Relaxed structures from a DFT study of an O vacancy near the interface of amorphous Al2O3 on SnO(001)

They can include metastable forms and reference structures, such as a clean host or a free molecule. Learned potentials proposed many of the starting structures, and made any amorphous part.

A periodic cell (Al50O122Sn48, charge +2), relaxed in r2SCAN+rVV10:
220
Lattice="10.7281 0 0 0 10.7281 0 0 0 28.4067" pbc="T T T"
Sn 7.072 1.987 1.668
Sn 1.726 2.06 1.722
Sn 4.504 4.648 1.66
Sn 9.938 4.761 1.658
Sn 7.145 7.396 1.651
Sn 9.691 10.146 1.676
Sn 1.808 7.47 1.895
Sn 4.279 10.013 1.897
O 8.526 3.388 2.677
O 5.642 0.607 2.832
O 0.29 0.773 2.837
O 5.898 5.974 2.795
O 3.208 6.062 2.798
O 8.583 6.078 2.783
O 5.705 8.65 2.821
O 0.344 8.831 2.829
O 2.954 0.687 2.944
O 8.314 0.728 2.927
O 5.84 3.287 2.896
O 3.156 3.362 2.879
O 0.47 3.453 2.927
O 0.545 6.141 2.909
O 8.395 8.762 2.861
O 3.027 8.717 3.146
Sn 7.229 4.679 3.933
Sn 4.427 2.021 4.044
Sn 9.744 2.097 3.989
Sn 1.847 4.718 4.039
Sn 4.526 7.287 4.05
Sn 9.785 7.438 3.997
Sn 7.048 10.056 4.019
Sn 1.592 10.151 4.096
Sn 1.764 1.986 6.5
Sn 7.122 1.953 6.492
Sn 4.554 4.62 6.496
Sn 9.917 4.67 6.483
Sn 1.816 7.35 6.495
Sn 7.181 7.321 6.491
Sn 4.385 9.987 6.5
Sn 9.743 10.031 6.497
O 5.715 0.588 7.61
O 0.354 0.653 7.608
O 3.182 3.296 7.619
O 8.548 3.309 7.567
O 3.226 5.981 7.596
O 8.589 5.996 7.621
O 5.763 8.637 7.598
O 0.392 8.699 7.591
O 3.031 0.616 7.656
O 8.393 0.631 7.688
O 0.494 3.337 7.692
O 5.864 3.272 7.707
O 0.549 6.017 7.665
O 5.912 5.953 7.654
O 3.084 8.659 7.725
O 8.446 8.672 7.688
Sn 4.45 1.935 8.789
Sn 9.809 1.978 8.771
Sn 7.244 4.629 8.775
Sn 1.874 4.658 8.778
Sn 4.504 7.299 8.779
Sn 9.865 7.34 8.779
Sn 1.705 10.018 8.782
Sn 7.067 9.994 8.787
Sn 1.804 1.874 11.225
Sn 9.954 4.508 11.2
Sn 4.648 4.562 11.249
Sn 1.933 7.279 11.212
Sn 7.149 7.276 11.249
Sn 9.748 10.006 11.223
Sn 7.135 1.885 11.299
Sn 4.406 9.944 11.31
O 0.349 0.575 12.336
O 3.255 3.212 12.31
O 3.302 5.911 12.341
O 8.655 5.907 12.317
O 0.406 8.61 12.289
O 0.56 3.239 12.443
O 8.598 3.223 12.36
O 0.627 5.931 12.364
O 5.793 8.605 12.414
O 5.719 0.548 12.453
O 8.39 0.529 12.474
O 3.028 0.554 12.468
O 5.913 3.233 12.541
O 5.979 5.913 12.461
O 3.099 8.588 12.534
O 8.477 8.57 12.505
Sn 9.92 7.242 13.272
Sn 1.976 4.54 13.461
Sn 4.453 1.901 13.619
Sn 9.861 1.906 13.582
Sn 7.298 4.567 13.588
Sn 4.527 7.235 13.616
Sn 7.084 9.943 13.611
Sn 1.694 9.964 13.579
O 10.491 4.657 15.53
Al 10.382 6.609 15.786
O 1.479 6.339 16.146
Al 1.355 4.597 16.438
O 2.869 8.968 16.623
O 0.011 8.252 16.651
O 8.882 6.118 16.778
Al 9.482 4.451 16.948
O 2.604 3.596 16.962
Al 1.744 7.783 17.045
O 0.679 1.538 17.209
O 8.909 0.18 17.373
O 8.644 3.001 17.372
Al 9.814 9.403 17.573
Al 3.884 9.841 17.644
Al 2.252 2.082 17.655
O 3.628 0.873 17.755
Al 9.814 1.652 17.812
O 5.914 3.98 17.82
O 8.234 8.648 17.892
O 0.195 4.699 18.008
O 5.651 9.521 18.076
Al 8.297 6.946 18.191
Al 7.395 10.302 18.262
Al 7.158 2.947 18.409
O 4.109 7.19 18.502
O 6.816 1.259 18.803
O 6.709 6.641 18.822
O 1.483 7.258 18.854
Al 5.559 7.973 18.98
O 10.677 9.538 19.129
Al 5.996 5.032 19.167
O 2.978 9.767 19.333
Al 0.425 5.766 19.408
O 9.434 6.443 19.435
Al 3.475 0.743 19.54
O 9.712 1.852 19.506
O 2.341 2.084 19.582
Al 3.266 6.221 19.633
Al 1.544 8.855 19.752
O 7.319 4.054 19.911
O 2.027 4.967 20.007
O 7.848 10.131 20.063
O 4.678 5.287 20.342
Al 6.669 0.808 20.563
O 4.783 0.682 20.657
O 5.712 8.407 20.727
Al 9.852 9.805 20.709
Al 2.232 3.355 20.822
Al 10.11 2.172 21.085
O 2.92 7.334 21.064
Al 9.209 6.639 21.195
O 0.17 6.077 21.332
O 8.974 8.381 21.413
O 0.957 9.257 21.35
O 6.464 2.294 21.549
Al 7.25 9.008 21.577
O 3.788 3.165 21.68
Al 7.439 3.845 21.722
O 10.003 0.509 21.785
O 0.797 3.026 21.809
O 7.891 5.755 21.95
Al 4.444 7.934 21.892
Al 4.804 1.79 22.047
O 9.09 3.257 22.016
Al 4.484 4.833 22.132
Al 1.726 6.395 22.074
O 6.847 10.636 22.184
O 5.003 6.495 22.679
O 2.76 5.162 22.754
Al 1.865 9.198 22.859
O 3.675 9.178 22.911
O 6.058 4.33 23.063
O 6.927 8.179 23.125
Al 6.713 6.299 23.194
Al 10.361 3.611 23.323
O 1.436 7.546 23.374
Al 10.408 0.409 23.502
O 4.376 1.003 23.566
Al 7.358 0.493 23.723
O 1.228 10.435 23.898
O 10.35 2.02 24.171
O 7.234 2.171 24.157
O 8.921 10.486 24.172
O 9.05 4.29 24.389
Al 4.572 9.879 24.352
O 0.879 4.33 24.534
Al 2.618 4.67 24.474
O 3.938 3.517 24.632
Al 5.805 3.253 24.746
O 7.097 6.537 24.895
Al 6.851 8.347 24.948
O 6.342 10.277 24.865
Al 3.669 1.699 25.14
Al 1.389 7.205 25.094
O 5.019 8.264 25.173
O 2.833 6.187 25.434
Al 8.335 2.856 25.463
O 10.599 6.57 25.632
O 3.538 10.522 25.644
O 2.001 1.734 25.739
Al 0.308 2.097 25.84
Al 9.934 4.941 25.769
O 5.236 1.927 25.937
O 1.417 8.723 25.87
Al 1.667 10.526 25.901
O 6.946 3.903 25.954
Al 9.039 10.409 25.993
O 8.374 8.72 26.099
O 10.647 0.355 26.205
Al 4.244 7.071 26.29
O 8.001 1.08 26.39
Al 6.981 5.595 26.395
Al 6.275 0.639 26.472
O 9.884 3.247 26.5
Al 9.485 7.429 26.811
O 8.669 5.838 26.925
O 5.455 6.089 26.982
O 3.394 8.1 27.442
Al 3.867 9.847 27.509
O 5.534 10.307 27.561
Al 1.558 8.541 27.719
O 2.106 10.266 27.721
O 10.593 8.092 27.942

A periodic cell (Al50O122Sn48), relaxed in r2SCAN+rVV10:
220
Lattice="10.7281 0 0 0 10.7281 0 0 0 28.4067" pbc="T T T"
Sn 4.377 4.779 1.729
Sn 9.778 4.856 1.736
Sn 7.05 7.501 1.723
Sn 9.595 10.264 1.743
Sn 6.961 2.108 1.759
Sn 1.605 2.188 1.778
Sn 1.703 7.599 1.924
Sn 4.211 10.157 1.958
O 8.38 3.487 2.782
O 3.081 6.202 2.841
O 5.558 0.739 2.913
O 0.197 0.889 2.902
O 5.695 3.415 2.941
O 3.015 3.499 2.931
O 5.771 6.095 2.854
O 8.458 6.173 2.878
O 0.421 6.255 2.897
O 5.621 8.779 2.871
O 0.265 8.941 2.867
O 8.316 8.865 2.92
O 2.866 0.814 2.966
O 8.221 0.827 2.975
O 0.326 3.568 2.973
O 2.944 8.855 3.143
Sn 7.08 4.799 4.038
Sn 4.296 2.156 4.123
Sn 9.633 2.2 4.083
Sn 1.701 4.849 4.098
Sn 4.405 7.427 4.115
Sn 9.689 7.549 4.069
Sn 6.961 10.165 4.105
Sn 1.504 10.273 4.154
Sn 1.721 2.033 6.5
Sn 7.078 1.98 6.494
Sn 4.493 4.667 6.506
Sn 9.859 4.69 6.491
Sn 7.133 7.342 6.498
Sn 1.77 7.385 6.497
Sn 4.352 10.032 6.499
Sn 9.708 10.051 6.494
O 5.678 0.626 7.631
O 0.316 0.683 7.606
O 3.124 3.348 7.635
O 8.489 3.323 7.587
O 3.163 6.031 7.616
O 8.525 6.007 7.638
O 0.354 8.73 7.607
O 5.724 8.672 7.601
O 8.358 0.643 7.684
O 2.993 0.665 7.652
O 5.808 3.31 7.692
O 0.437 3.365 7.699
O 0.486 6.047 7.658
O 5.85 5.99 7.67
O 3.046 8.711 7.721
O 8.409 8.687 7.687
Sn 4.401 1.978 8.809
Sn 9.758 1.989 8.788
Sn 1.806 4.699 8.807
Sn 7.183 4.652 8.796
Sn 4.453 7.348 8.8
Sn 9.81 7.363 8.8
Sn 7.028 10.019 8.806
Sn 1.664 10.057 8.789
Sn 1.858 1.767 11.084
Sn 9.94 4.412 11.075
Sn 4.715 4.501 11.112
Sn 1.941 7.255 11.111
Sn 7.215 1.776 11.185
Sn 7.212 7.189 11.174
Sn 4.493 9.88 11.19
Sn 9.823 9.883 11.161
O 3.299 3.174 12.241
O 0.436 0.489 12.262
O 8.644 3.113 12.309
O 0.605 3.163 12.334
O 8.682 5.791 12.286
O 0.646 5.854 12.306
O 3.308 5.851 12.266
O 0.442 8.514 12.333
O 8.475 0.416 12.426
O 3.118 0.51 12.374
O 5.806 0.474 12.392
O 5.957 3.155 12.403
O 5.993 5.843 12.399
O 3.15 8.539 12.44
O 5.844 8.537 12.351
O 8.515 8.444 12.512
Sn 1.999 4.481 13.201
Sn 9.945 7.115 13.278
Sn 4.525 1.831 13.508
Sn 9.916 1.797 13.496
Sn 7.316 4.465 13.507
Sn 4.569 7.18 13.522
Sn 1.786 9.914 13.509
Sn 7.137 9.855 13.553
O 10.569 4.481 15.73
Al 1.632 4.479 15.824
Al 10.377 6.406 15.835
O 1.501 6.214 16.148
O 2.835 8.832 16.585
O 10.711 8.088 16.66
O 2.519 3.487 16.848
O 8.961 5.92 16.919
Al 1.726 7.65 17.063
O 8.819 0.025 17.245
Al 9.648 4.275 17.213
O 0.605 1.399 17.255
O 8.624 2.858 17.427
Al 9.743 9.25 17.515
Al 2.176 2.008 17.593
Al 3.821 9.766 17.569
O 3.576 0.803 17.676
Al 9.717 1.455 17.773
O 5.761 3.924 17.781
O 8.154 8.529 17.845
O 5.587 9.446 18.019
Al 7.296 10.213 18.148
Al 8.301 6.841 18.241
Al 7.043 2.902 18.296
O 4.124 7.077 18.514
O 10.649 4.353 18.612
O 6.728 1.209 18.712
O 6.683 6.568 18.811
O 1.486 7.216 18.889
Al 5.549 7.914 18.967
Al 5.9 4.992 19.119
O 10.592 9.47 19.079
O 2.946 9.697 19.237
Al 3.441 0.663 19.467
O 9.6 1.243 19.518
O 2.342 2.035 19.506
Al 0.395 5.726 19.548
O 9.461 6.574 19.512
Al 3.26 6.215 19.703
Al 1.458 8.867 19.708
O 7.269 4.01 19.786
O 2.061 4.969 20.042
O 7.715 10.089 19.959
O 4.679 5.228 20.407
Al 6.589 0.8 20.489
Al 9.611 10.094 20.472
O 4.718 0.649 20.633
Al 2.213 3.334 20.692
O 5.706 8.373 20.715
Al 10.048 2.093 20.92
O 2.987 7.243 21.169
Al 9.246 6.773 21.258
O 1.165 9.337 21.32
O 0.204 6.147 21.395
O 8.985 8.533 21.383
O 6.378 2.304 21.47
O 0.677 3.097 21.515
Al 7.243 9.024 21.541
Al 7.36 3.868 21.579
O 3.68 3.151 21.711
O 10.043 0.527 21.799
O 8.963 3.156 21.83
O 7.867 5.794 21.848
Al 4.487 7.9 21.94
Al 4.745 1.791 22.007
O 6.941 10.69 22.134
Al 4.407 4.806 22.216
Al 1.742 6.416 22.207
O 4.996 6.448 22.751
Al 1.974 9.275 22.832
Al 10.293 3.65 22.926
O 3.795 9.198 22.937
O 6.105 4.297 23.02
O 2.669 5.126 22.98
Al 6.736 6.299 23.146
O 6.909 8.191 23.077
O 1.541 7.647 23.434
Al 10.559 0.534 23.495
O 4.49 1.046 23.569
Al 7.475 0.553 23.675
O 10.688 2.234 23.911
O 9.82 4.95 23.895
O 1.373 10.528 23.863
O 7.44 2.217 24.231
O 9.046 10.648 24.182
Al 4.673 9.89 24.371
Al 5.951 3.289 24.694
O 4.119 3.577 24.688
Al 2.765 4.716 24.764
O 7.179 6.54 24.825
O 6.462 10.311 24.819
Al 6.964 8.36 24.906
Al 3.84 1.727 25.158
Al 1.601 7.36 25.157
O 5.156 8.314 25.215
O 1.225 4.193 25.418
O 3.037 6.333 25.492
Al 0.562 2.465 25.612
Al 10.213 5.015 25.608
O 2.181 1.764 25.692
O 3.694 10.574 25.68
Al 8.225 2.642 25.846
O 0.148 6.663 25.751
O 5.435 1.928 25.926
O 7.057 3.976 25.924
O 1.52 8.889 25.889
Al 1.761 10.689 25.894
O 8.499 8.757 25.983
Al 9.222 10.452 25.986
O 0.024 0.595 26.054
O 9.785 3.299 26.21
Al 7.132 5.671 26.371
Al 4.398 7.185 26.396
Al 6.326 0.526 26.47
O 8.047 0.984 26.553
O 8.831 5.903 26.794
Al 9.627 7.495 26.752
O 5.65 6.209 27.031
O 3.45 8.192 27.498
Al 3.915 9.932 27.586
O 5.614 10.252 27.606
Al 1.58 8.703 27.743
O 2.171 10.411 27.727
O 10.573 8.381 27.877

A periodic cell (Al50O122Sn48), relaxed in r2SCAN+rVV10:
220
Lattice="10.7281 0 0 0 10.7281 0 0 0 28.4067" pbc="T T T"
Sn 1.777 2.026 1.726
Sn 7.111 1.967 1.685
Sn 4.551 4.62 1.682
Sn 9.973 4.736 1.655
Sn 7.172 7.382 1.661
Sn 9.727 10.12 1.673
Sn 1.849 7.439 1.86
Sn 4.324 9.991 1.886
O 8.571 3.375 2.713
O 0.331 0.743 2.848
O 3.25 6.021 2.823
O 5.935 5.954 2.821
O 8.619 6.062 2.796
O 0.375 8.803 2.824
O 5.685 0.59 2.864
O 3.205 3.334 2.911
O 5.883 3.271 2.938
O 0.513 3.425 2.94
O 0.585 6.116 2.921
O 5.741 8.63 2.864
O 8.43 8.747 2.886
O 2.993 0.66 2.985
O 8.354 0.713 2.959
O 3.054 8.677 3.166
Sn 9.793 2.071 3.998
Sn 1.884 4.695 4.043
Sn 7.272 4.665 3.951
Sn 9.831 7.416 3.993
Sn 7.085 10.036 4.037
Sn 4.465 1.989 4.066
Sn 4.546 7.269 4.064
Sn 1.63 10.108 4.097
Sn 1.793 1.943 6.529
Sn 7.151 1.922 6.521
Sn 4.581 4.584 6.526
Sn 9.945 4.634 6.512
Sn 1.84 7.308 6.525
Sn 7.204 7.291 6.52
Sn 4.406 9.949 6.531
Sn 9.767 9.994 6.524
O 0.378 0.613 7.642
O 5.739 0.555 7.637
O 8.579 3.279 7.608
O 3.251 5.938 7.635
O 5.781 8.604 7.638
O 0.411 8.657 7.623
O 3.055 0.573 7.698
O 8.416 0.6 7.726
O 5.894 3.239 7.746
O 0.524 3.296 7.724
O 3.212 3.255 7.656
O 5.938 5.921 7.688
O 0.576 5.977 7.704
O 8.615 5.964 7.652
O 8.466 8.641 7.731
O 3.104 8.617 7.765
Sn 4.477 1.897 8.825
Sn 9.836 1.941 8.806
Sn 1.9 4.616 8.815
Sn 7.27 4.598 8.81
Sn 4.526 7.261 8.818
Sn 9.887 7.303 8.816
Sn 1.724 9.976 8.821
Sn 7.088 9.963 8.823
Sn 9.979 4.473 11.248
Sn 1.817 1.815 11.278
Sn 7.149 1.84 11.344
Sn 4.663 4.517 11.298
Sn 1.945 7.234 11.297
Sn 7.164 7.237 11.307
Sn 9.757 9.95 11.29
Sn 4.4 9.885 11.386
O 3.28 3.151 12.341
O 0.351 0.531 12.377
O 8.617 3.183 12.394
O 0.64 5.88 12.424
O 3.321 5.86 12.394
O 8.673 5.868 12.352
O 0.408 8.559 12.363
O 3.031 0.499 12.538
O 5.722 0.506 12.487
O 8.39 0.484 12.519
O 0.576 3.186 12.476
O 6.005 5.86 12.495
O 5.795 8.558 12.476
O 5.933 3.187 12.584
O 3.1 8.535 12.639
O 8.48 8.525 12.574
Sn 9.924 7.187 13.356
Sn 1.991 4.477 13.529
Sn 9.876 1.871 13.634
Sn 7.318 4.523 13.636
Sn 4.468 1.861 13.672
Sn 4.542 7.174 13.705
Sn 1.697 9.92 13.673
Sn 7.086 9.904 13.668
O 10.477 4.556 15.587
Al 10.399 6.526 15.873
O 1.494 6.245 16.094
O 3.058 8.773 16.405
Al 1.345 4.514 16.535
O 0.083 8.191 16.666
O 8.902 6.047 16.851
O 2.569 3.466 17.024
Al 9.489 4.371 17.041
Al 1.855 7.709 16.987
O 8.871 0.041 17.305
O 0.541 1.594 17.296
O 8.598 2.959 17.533
Al 9.852 9.283 17.648
Al 3.838 9.779 17.557
O 5.779 4.043 17.654
Al 2.171 1.978 17.791
O 3.387 0.698 17.854
Al 9.671 1.522 17.86
O 8.272 8.541 17.922
O 0.221 4.67 18.033
O 5.616 9.396 17.959
Al 7.299 10.209 18.15
Al 6.935 2.978 18.349
Al 8.302 6.846 18.3
O 4.314 6.677 18.48
O 6.671 1.238 18.665
O 1.647 7.097 18.688
O 6.717 6.64 18.887
Al 5.705 5.142 19.006
Al 5.481 7.9 18.965
O 3.006 9.314 19.073
O 10.675 9.393 19.236
Al 0.46 5.849 19.363
O 9.417 6.229 19.514
O 9.549 1.253 19.587
O 2.181 1.9 19.658
Al 3.199 6.143 19.709
Al 2.987 0.25 19.811
O 7.075 4.085 19.782
O 7.636 10.129 19.939
Al 1.596 8.514 19.982
O 1.893 4.943 20.103
Al 6.401 0.786 20.436
O 4.559 5.155 20.438
Al 9.505 10.121 20.427
O 4.54 0.572 20.64
O 5.649 8.4 20.695
Al 2.096 3.277 20.768
O 0.464 7.126 20.882
O 2.963 7.41 20.965
Al 9.955 2.052 21.058
O 1.858 9.962 21.103
Al 9.315 6.771 21.25
O 8.898 8.523 21.28
O 6.222 2.302 21.397
Al 7.178 9.029 21.52
O 0.567 3.054 21.558
Al 7.23 3.878 21.552
O 10.032 0.43 21.818
O 3.548 3.161 21.788
O 8.848 3.19 21.828
O 7.867 5.848 21.871
Al 4.402 7.915 21.886
Al 4.605 1.782 21.956
O 6.841 10.702 22.092
Al 4.322 4.843 22.224
Al 1.232 6.27 22.278
O 4.964 6.501 22.718
Al 2.058 9.442 22.762
Al 10.149 3.944 22.924
O 2.614 5.279 22.918
O 6.023 4.339 22.99
O 3.821 9.192 22.976
Al 6.712 6.36 23.131
O 6.897 8.25 23.089
O 1.44 7.809 23.265
Al 10.499 0.594 23.524
O 4.381 1.064 23.546
Al 7.386 0.607 23.61
O 1.34 10.598 23.849
O 10.512 2.311 23.929
O 7.294 2.272 24.104
O 8.955 10.688 24.123
O 9.139 4.426 24.34
Al 4.659 9.961 24.351
O 4.006 3.667 24.631
Al 5.867 3.351 24.662
Al 2.66 4.814 24.66
O 7.141 6.624 24.838
O 6.412 10.393 24.815
Al 6.935 8.438 24.898
Al 1.457 7.439 24.985
Al 3.737 1.818 25.086
O 1.097 4.291 25.285
O 5.139 8.399 25.26
Al 8.391 2.986 25.409
O 2.903 6.43 25.429
O 10.685 6.714 25.515
Al 0.488 2.534 25.593
O 3.602 10.603 25.633
O 2.101 1.825 25.692
Al 10.1 5.02 25.727
Al 1.682 -0.001 25.821
O 1.429 8.913 25.84
O 5.299 2.03 25.873
O 6.985 4.024 25.883
Al 9.1 10.598 25.913
O 10.694 0.595 25.999
O 8.475 8.858 26.027
Al 7.067 5.706 26.344
Al 4.329 7.205 26.313
Al 6.32 0.735 26.419
O 8.02 1.183 26.409
O 9.838 3.313 26.452
Al 9.589 7.551 26.7
O 8.763 5.973 26.874
O 5.554 6.216 27.003
O 3.43 8.239 27.445
Al 3.889 9.993 27.395
Al 1.602 8.692 27.634
O 5.532 10.501 27.587
O 2.14 10.411 27.707
O 10.672 8.163 27.916

A periodic cell (Al50O122Sn48, charge +2), relaxed in r2SCAN+rVV10:
220
Lattice="10.7281 0 0 0 10.7281 0 0 0 28.4067" pbc="T T T"
Sn 7.126 7.47 1.649
Sn 1.703 2.121 1.734
Sn 7.056 2.059 1.7
Sn 4.477 4.716 1.661
Sn 9.899 4.813 1.674
Sn 9.671 10.22 1.684
Sn 1.78 7.538 1.886
Sn 4.266 10.097 1.913
O 8.497 3.453 2.718
O 5.865 6.049 2.79
O 3.175 6.133 2.789
O 8.553 6.14 2.795
O 5.686 8.728 2.829
O 0.324 8.89 2.828
O 5.631 0.688 2.852
O 0.277 0.834 2.862
O 3.13 3.434 2.886
O 5.811 3.366 2.901
O 0.44 3.515 2.935
O 0.513 6.201 2.89
O 8.378 8.831 2.872
O 2.941 0.756 2.966
O 8.295 0.799 2.953
O 3.004 8.784 3.132
Sn 7.193 4.759 3.947
Sn 9.728 2.157 4.016
Sn 1.817 4.789 4.036
Sn 4.498 7.358 4.044
Sn 9.762 7.502 3.998
Sn 7.032 10.119 4.035
Sn 4.402 2.098 4.059
Sn 1.572 10.209 4.105
Sn 1.74 2.037 6.503
Sn 7.099 2.009 6.495
Sn 4.519 4.684 6.497
Sn 9.881 4.715 6.486
Sn 1.782 7.401 6.494
Sn 7.148 7.378 6.492
Sn 4.361 10.05 6.501
Sn 9.719 10.075 6.5
O 0.335 0.695 7.606
O 5.695 0.651 7.614
O 3.151 3.355 7.62
O 8.518 3.357 7.583
O 3.187 6.04 7.602
O 8.55 6.043 7.617
O 0.363 8.741 7.599
O 5.734 8.7 7.6
O 3.011 0.675 7.663
O 8.373 0.678 7.684
O 5.834 3.336 7.698
O 0.463 3.379 7.69
O 5.873 6.017 7.656
O 0.511 6.06 7.659
O 3.056 8.718 7.714
O 8.419 8.719 7.692
Sn 4.425 1.997 8.79
Sn 9.785 2.02 8.773
Sn 1.838 4.709 8.778
Sn 7.207 4.685 8.776
Sn 4.469 7.361 8.779
Sn 9.831 7.381 8.781
Sn 7.043 10.048 8.789
Sn 1.681 10.067 8.783
Sn 1.773 1.909 11.212
Sn 9.912 4.536 11.194
Sn 4.607 4.62 11.23
Sn 1.886 7.325 11.214
Sn 7.116 7.323 11.247
Sn 9.722 10.022 11.235
Sn 7.112 1.924 11.287
Sn 4.379 9.999 11.301
O 0.332 0.594 12.328
O 3.221 3.265 12.285
O 8.606 5.931 12.309
O 3.254 5.965 12.337
O 0.371 8.63 12.33
O 5.7 0.607 12.443
O 8.564 3.249 12.368
O 0.522 3.259 12.425
O 0.575 5.953 12.351
O 5.761 8.663 12.405
O 3.009 0.609 12.464
O 8.368 0.554 12.463
O 5.878 3.292 12.502
O 5.932 5.971 12.452
O 3.067 8.646 12.516
O 8.443 8.591 12.525
Sn 9.876 7.251 13.287
Sn 1.937 4.573 13.444
Sn 9.834 1.93 13.575
Sn 4.426 1.961 13.601
Sn 7.251 4.607 13.575
Sn 4.491 7.287 13.605
Sn 1.677 10.011 13.582
Sn 7.049 9.989 13.609
O 10.412 4.584 15.524
Al 10.306 6.541 15.796
O 1.4 6.249 16.149
Al 1.276 4.508 16.421
O 2.829 8.827 16.577
O 10.682 8.178 16.68
O 2.493 3.428 16.842
O 8.825 6.037 16.802
Al 9.421 4.373 16.953
Al 1.679 7.687 17.039
O 0.572 1.384 17.238
O 8.811 0.06 17.323
O 8.547 2.925 17.312
Al 2.168 1.934 17.579
Al 9.759 9.32 17.625
Al 3.844 9.723 17.567
O 3.57 0.751 17.668
Al 9.679 1.542 17.751
O 5.775 3.916 17.823
O 8.192 8.548 17.916
O 0.142 4.604 18.012
O 5.581 9.398 18.002
Al 8.261 6.857 18.23
Al 7.288 10.205 18.215
Al 7.048 2.875 18.345
O 4.099 7.051 18.544
O 6.689 1.193 18.73
O 6.671 6.56 18.848
O 1.461 7.186 18.844
Al 5.524 7.898 18.994
Al 5.919 4.968 19.167
O 10.675 9.466 19.17
O 2.987 9.659 19.28
O 9.458 1.681 19.442
Al 0.419 5.697 19.403
Al 3.472 0.64 19.46
O 2.328 1.969 19.502
O 9.419 6.362 19.457
Al 3.273 6.122 19.707
Al 1.567 8.757 19.718
O 7.275 3.979 19.835
O 2.034 4.875 19.922
O 7.555 10.002 19.985
O 4.662 5.176 20.438
Al 6.588 0.747 20.509
O 4.708 0.604 20.658
Al 2.198 3.271 20.68
O 5.653 8.306 20.744
Al 10.076 9.677 20.847
Al 9.986 2.054 20.958
O 2.912 7.197 21.147
Al 9.22 6.593 21.223
O 0.211 6.074 21.301
O 8.989 8.366 21.398
O 1.058 9.172 21.352
O 6.36 2.254 21.5
O 0.637 3.093 21.478
Al 7.226 9 21.509
Al 7.343 3.796 21.627
O 3.651 3.096 21.721
O 10.122 0.463 21.776
O 7.841 5.698 21.875
Al 4.442 7.833 21.942
Al 4.729 1.741 22.021
O 8.936 3.084 21.955
Al 4.389 4.741 22.248
Al 1.685 6.344 22.218
O 6.934 10.649 22.171
O 4.956 6.398 22.772
Al 10.321 3.641 22.929
O 3.749 9.137 22.937
Al 1.951 9.194 22.882
O 6.074 4.249 23.05
O 2.634 5.069 22.979
Al 6.709 6.267 23.148
O 6.916 8.145 23.06
O 1.487 7.577 23.445
Al 10.57 0.549 23.528
O 4.473 0.984 23.581
Al 7.458 0.538 23.688
O 1.364 10.493 23.84
O 0.019 2.237 23.911
O 9.949 4.994 23.872
O 9.048 10.647 24.164
O 7.422 2.192 24.266
Al 4.67 9.861 24.354
Al 5.937 3.261 24.718
O 4.102 3.532 24.691
Al 2.756 4.674 24.774
O 7.169 6.503 24.825
O 6.465 10.275 24.833
Al 6.969 8.327 24.886
Al 3.835 1.687 25.165
Al 1.599 7.311 25.175
O 5.155 8.283 25.195
O 1.239 4.162 25.481
O 3.046 6.298 25.475
Al 0.572 2.448 25.63
Al 10.232 4.992 25.617
O 2.18 1.72 25.708
O 3.686 10.522 25.68
O 0.172 6.626 25.825
O 5.421 1.889 25.943
Al 8.204 2.614 25.873
O 1.498 8.861 25.873
Al 1.754 10.658 25.901
O 0.019 0.568 26.03
O 7.037 3.948 25.957
O 8.516 8.728 25.972
Al 9.212 10.427 25.969
O 9.772 3.276 26.188
Al 7.126 5.649 26.378
Al 4.404 7.151 26.375
Al 6.323 0.486 26.473
O 8.045 0.948 26.568
O 8.823 5.88 26.804
Al 9.626 7.469 26.775
O 5.653 6.199 27.051
O 3.437 8.152 27.47
Al 3.91 9.889 27.535
O 5.605 10.22 27.618
Al 1.578 8.662 27.724
O 2.166 10.368 27.73
O 10.575 8.349 27.914
